Compound; Symmetry; Case; Method; Unit-cell parameter a [Å]; Cell parameter along the c axis [Å]; ⟨d⟩ from the doped site to its 3 NNs [Å]; Lattice volume change on a per-atom basis [%]
ordered Hf₀.₇₅Zr₀.₂₅S₁.₇₅Se₀.₂₅; P3m1, no. 156; P dopant on a S site (P_{S}) (site 1 of 7), 1 of 28 replaced; r²SCAN+D3(BJ); 3.656; 23.44; 2.575; -0.814